Ba1 S4 Ti1 (C2/c), (110) surface plane, 12.7 Å thin film; PBEsol; average nearest-neighbor distance 2.305 Å; vertical distance between the film's topmost and bottommost nuclei 11.34 Å; min. internuclear distance 2.075 Å
Au2 In1 Sb1 (Pmmn), (100) surface plane, 4.4 Å thin film; r2SCAN+rVV10 (remark: doubtful: it includes the strain energy of another functional's geometry); surface energy γ 0.8 J/m2